First-principles data

* Be6P3N (P1): r2SCAN shear modulus 47 GPa, Young's modulus 122 GPa